Q: What does HSE06@PBE give for ZnO (space group F-43m) (-1.2% biaxial strain in the (001) plane)?
A: The calculated minimum vertical band gap is 2.437 eV.
Experiment gives unstrained ZnO (zinc blende, F-43m) a band gap of 3.27 eV.